Computed values

- WAl15Sb12As4 in R3m: r2SCAN+rVV10 largest atomic moment 1.54 μB, magnetisation 0.00 T, lead of parallel spins over the best other order -3 meV per magnetic atom
- Mg7PtMo16O32 in P1: r2SCAN+U magnetic moment 0.00 μB/atom
- Ba7Sr8Mg(O2)16 in #1: r²SCAN formation energy -2.03 eV/atom
- rubidium sulfide Rb2S3 in #36: r2SCAN+rVV10 formation energy -0.97 eV/atom
- calcium lead oxide Ca3Pb2O7 in #36: r²SCAN flatness of the equilibrium shape 1.016, share of the equilibrium shape on its main form of face 28 %, mean surface energy of the equilibrium shape 1.05 J/m²
- CuAlTeSe in Cc: r2SCAN+rVV10 formation energy -0.55 eV/atom
- Heusler Ni2MnSn in #225: r²SCAN density 8.86 g/cm³, energy above competing phases 10 meV/atom, cohesive energy 4.19 eV/atom, states at Fermi level 0.50 per eV per atom
- niobium iron antimonide NbFeSb in #216, (331) surface plane, no spin: r²SCAN (remark: may be polar) surface energy 2.23 J/m2